DFT results

formula	case	method	transition-state interatomic distance of the As–As bond made in the reaction [Å]	TS distance between the H and As atoms that become bonded [Å]	R(As-H) in the transition-state geometry, bond broken [Å]	lower bound on the size of the imaginary frequency along the reaction coordinate at the TS [cm^-1]
clean β2(2×4)-reconstructed GaAs(001)	reaction AsH3(g) → AsH2* + H* (dissociative adsorption) at the two atoms of one dimer (bare As and bare As), dimer in the top layer, surface cell of 2.55 nm²	r2SCAN+rVV10	3.08	1.53	2.55	455